Task: estimate the DFT (LDA) result for P substituting for S (site 3 of 3) in TeS in P1 (1 in 12).
Answer: calculated largest spacing between adjacent energy levels near the Fermi level 0.293 eV and calculated E_LUMO − E_HOMO 0.000 eV

Q: What does DFT-HSE06 give for Cd4Se3Te in Pm, no. 6?
A: The calculated largest spacing between adjacent energy levels near the Fermi level is 1.223 eV and the calculated E_LUMO − E_HOMO is 1.223 eV.